Calculated properties

[LDA] MgZn5Se6 (No. 146), same cell size and shape as MgCd5Se6: calculated energy band gap = 0.68 eV
[r2SCAN] Co2InAg3Ru4 (No. 38): cell volume per atom = 15.2 Å3/atom